BaF4Ni (Cmc21); r²SCAN+rVV10; formation enthalpy -3.28 eV atom⁻¹